Calculated properties

Formula	Space group	System	Method	Theoretical widest DOS gap near the Fermi level EF [eV]	Theoretical energy of the lowest unoccupied state relative to the highest occupied state [eV]
Bi2 Se2 Te1	-	substitutional S on the Se site (SSe) (3-fold site) in a sheet, 7.14% S	r²SCAN+D4	1.238	1.238
Na2SiTeO6	R3	-	hybrid DFT (HSE06)	5.411	5.411